Simulation summary

1. polar orthorhombic (Pca21) ZrO$_{2}$ with La on 6.25% of the cation sites and compensating vacancies on 1.56% of the O sites, (001) film, equibiaxial strain +1%, one SQS realization (Zr$_{30}$La$_{2}$O$_{63}$), lowest unconstrained path found for polarization switching in 32 f.u.: r2SCAN+rVV10 transition-state cell volume normalized per cation site 35.26 Å3, calculated band gap (at the transition state) 3.90 eV
2. Y+V co-substituted HfO$_{2}$ with the tetragonal P42/nmc structure (cation-site fractions: 6.25% Y, 6.25% V), cell and ions relaxed to zero stress, single Hf$_{28}$Y$_{2}$V$_{2}$O$_{64}$ SQS cell: r2SCAN+rVV10 (remark: the tetragonal cell is distorted, and is tetragonal only on average) unit-cell volume per cation site 33.37 Å3
3. Mg-Zr co-doped wurtzite AlN with 16.7% Mg and 16.7% Zr on the cation sites, (0001) film, equibiaxial strain +3%, one SQS realization (Al$_{32}$Mg$_{8}$Zr$_{8}$N$_{48}$), lowest unconstrained path found for polarization switching in 48 f.u.: r2SCAN+rVV10 transition-state cell volume normalized per cation site 23.22 Å3, c/a ratio in the transition-state geometry 1.439, calculated band gap (at the transition state) 2.08 eV
4. antipolar orthorhombic (Pbca) Hf0.5Zr0.5O2 with Lu on 6.25% of the cation sites and compensating vacancies on 1.56% of the O sites, clamped to the polar phase's (001) plane at 0% biaxial strain, in its own lowest orientation, one quasi-random Hf15Zr15Lu2O63 cell: r2SCAN+rVV10 unit-cell volume per cation site 33.68 Å3, mean of the two in-plane normal stresses (positive in tension) 1.6 GPa
5. t-phase ZrO$_{2}$ (space group P42/nmc) with 6.25 cation% Sn, film constrained in plane to the (111) net of the polar phase, biaxially strained by -2%, own lowest-energy orientation, alloy modeled by one Zr$_{30}$Sn$_{2}$O$_{64}$ SQS: r2SCAN+rVV10 unit-cell volume per cation site 33.60 Å3, mean of the two in-plane normal stresses (positive in tension) -2.6 GPa
6. wurtzite Al$_{0.75}$Sc$_{0.25}$N:Zr with 6.25% cation-site substitution and 2.08% of cation sites vacant for charge compensation, (0001) film, equibiaxial strain +1%, one SQS realization (Al$_{32}$Sc$_{12}$Zr$_{3}$N$_{48}$), lowest unconstrained path found for polarization switching in 48 f.u.: r2SCAN+rVV10 transition-state cell volume normalized per cation site 22.95 Å3, c/a ratio in the transition-state geometry 1.464, calculated band gap (at the transition state) 2.71 eV
7. polar orthorhombic (Pca21) ZrO2 with N on 3.12% of the anion sites and compensating vacancies on 1.56% of the O sites, clamped to the polar phase's (001) plane at 0% biaxial strain, in its own lowest orientation, Zr32O61N2 cell: r2SCAN+rVV10 unit-cell volume per cation site 34.02 Å3, mean of the two in-plane normal stresses (positive in tension) 0.0 GPa
8. antipolar orthorhombic (Pbca) HfO2 with Y on 6.25% of the cation sites and Nb on 6.25% of the cation sites, clamped to the polar phase's (001) plane at 0% biaxial strain, in its own lowest orientation, one quasi-random Hf28Y2Nb2O64 cell: r2SCAN+rVV10 unit-cell volume per cation site 33.00 Å3, mean of the two in-plane normal stresses (positive in tension) -0.6 GPa
9. ZrO$_{2}$:(Sr,W) in the polar Pca2₁ phase, on 3.12% and 3.12% of cation sites respectively, zero stress, single Zr$_{30}$SrWO$_{64}$ SQS, homogeneous polarization switching via the tetragonal phase: r2SCAN+rVV10 transition-state cell volume normalized per cation site 34.36 Å3, calculated band gap (at the transition state) 3.17 eV
10. Si/Sn-codoped HfO$_{2}$ in the antipolar Pbca phase, 3.12 cation% Si and 3.12 cation% Sn, cell and ions relaxed to zero stress, single Hf$_{30}$SiSnO$_{64}$ SQS cell: r2SCAN+rVV10 unit-cell volume per cation site 32.68 Å3
11. wz-Al$_{0.67}$Sc$_{0.33}$N alloyed with As at an anion fraction of 4.17%, fully relaxed, one Al$_{32}$Sc$_{16}$N$_{46}$As$_{2}$ SQS, lowest unconstrained polarization switching pathway found for 48 f.u.: r2SCAN+rVV10 transition-state cell volume normalized per cation site 24.26 Å3, c/a ratio in the transition-state geometry 1.569, calculated band gap (at the transition state) 2.49 eV
12. polar orthorhombic (Pca21) Hf$_{0.5}$Zr$_{0.5}$O$_{2}$ with Er on 6.25% of the cation sites and compensating vacancies on 1.56% of the O sites, (111) film, equibiaxial strain +2%, one SQS realization (Hf$_{15}$Zr$_{15}$Er$_{2}$O$_{63}$), lowest unconstrained path found for polarization switching in 32 f.u.: r2SCAN+rVV10 (remark: 4f levels left out) transition-state cell volume normalized per cation site 34.29 Å3, calculated band gap (at the transition state) 4.16 eV